TaNi5Zn2 [I4/mmm] | r2SCAN (remark: metallic, and in good metals electrons carry most of the heat) | ratio of bulk to shear moduli (K/G) 2.13 | longitudinal elastic wave velocity (v<sub>l</sub>) 5.53 km/s | shear wave velocity 2.97 km/s | average sound speed v<sub>avg</sub> 3.31 km/s | Debye temperature θ<sub>D</sub> 433 K | lower limit of lattice thermal conductivity 1.2 W m⁻¹ K⁻¹
BiAmO<sub>3</sub> [C2/m] | r2SCAN | abs(m<sub>spin</sub>) on Am (SOC) 5.20 Bohr magnetons
C9H11CuNO3 [P-1] | r²SCAN+rVV10 | mean atoms-in-molecules (AIM) basin volume for N 13.0 Å^3 | mean atoms-in-molecules (AIM) basin volume for H 6.2 Å^3 | mean atoms-in-molecules (AIM) basin volume for Cu 11.5 Å^3 | mean atoms-in-molecules (AIM) basin volume for C 9.3 Å^3 | mean atoms-in-molecules (AIM) basin volume for O 15.1 Å^3
GdTbAg2S4 [Cmm2] | r2SCAN | electron effective mass m<sub>n</sub>* (density of states) 0.46 m₀ | effective DOS N<sub>c</sub> (T = 300 K) 8e+18 cm^-3 | energy distance to the next-lowest conduction band with the same spin orientation 0.22 eV | hole mass 0.74 m₀ | m<sub>h</sub>* (DOS) 0.72 m₀ | effective density of states in the valence band at 300 K 1.5e+19 cm^-3
Sc<sub>5</sub>Sn<sub>3</sub>As [P6<sub>3</sub>/mcm] | r2SCAN | Sc–As nearest-neighbor distance 2.65 Å | Sc–Sn nearest-neighbor distance 3.01 Å
Ti<sub>4</sub>AlSn [C2/m] | r2SCAN | elastic constant C<sub>46</sub> -1.5 GPa
Mo<sub>12</sub>CoSi<sub>3</sub> [Pmmm] | r2SCAN | average net Bader charge per Mo atom 0.20 e | average net Bader charge per Co atom -0.44 e | average net Bader charge per Si atom -0.64 e
Sc<sub>3</sub>Ir<sub>4</sub>Al [Pmmm] | r2SCAN | density of states at the Fermi level 0.089 per eV per atom
LaNdH<sub>2</sub>I<sub>4</sub> [P-6m2] | r²SCAN+rVV10 shifted to the HSE06 gap | zero-frequency electronic refractive index 2.25 | clamped-ion dielectric permittivity ε(∞) 5.04 | RI at 589 nm 2.34 | long-wavelength Δn 0.017 | 589 nm birefringence 0.026 | ν<sub>d</sub> 18
Cu₃CeCs₂F₁₂ [R3̄m] | r²SCAN+U | Cu–F nearest-neighbor distance 1.90 Å | Ce–F nearest-neighbor distance 2.17 Å | Cs–F nearest-neighbor distance 3.24 Å
β-Ta<sub>2</sub>H [C222] | r2SCAN | N(E<sub>F</sub>) including spin-orbit coupling 0.49 per eV per atom | atomisation energy per atom including spin-orbit effects 5.98 eV per atom
Fe3Pd12Pt [P4/mmm] | r2SCAN | E<sub>form</sub> -0.1 eV per atom
CsTe<sub>2</sub>O<sub>6</sub> [R-3m] | r2SCAN | bandgap pressure coefficient α<sub>P</sub> 30.0 meV/GPa | theoretical hydrostatic deformation potential of the gap (dE_g/dlnV) -3.48 eV | theoretical direct-gap volume deformation potential a<sub>V</sub> -3.34 eV | bulk modulus under hydrostatic loading 116 GPa
V<sub>4</sub>AuGaN<sub>2</sub> [P-6m2] | r2SCAN | mean atoms-in-molecules (AIM) basin volume for V 9.4 Å^3 | mean atoms-in-molecules (AIM) basin volume for Au 20.9 Å^3 | mean atoms-in-molecules (AIM) basin volume for Ga 18.3 Å^3 | mean atoms-in-molecules (AIM) basin volume for N 9.8 Å^3
SrCaBiCmO<sub>6</sub> [P-1] | r2SCAN | mean atoms-in-molecules (AIM) basin volume for Sr 16.5 Å^3 | mean atoms-in-molecules (AIM) basin volume for Ca 12.7 Å^3 | mean atoms-in-molecules (AIM) basin volume for Bi 12.7 Å^3 | mean Bader volume per curium atom 16.9 Å^3 | mean atoms-in-molecules (AIM) basin volume for O 15.0 Å^3
KCd2AlF8 [P2/m] | r2SCAN | Al–F nearest-neighbor distance 1.80 Å | Cd–F nearest-neighbor distance 2.20 Å | K–F nearest-neighbor distance 2.41 Å